Simulation summary

Calculations on FeCo3Ni2Zn2N2 (Fmmm) with r2SCAN (remark: doubtful: the cell and its end members may not have kept one structure) yield an excess enthalpy over a mechanical mixture of P4/mmm Fe2NiZnN and P4/mmm Co2NiZnN of -8.746 meV per atom.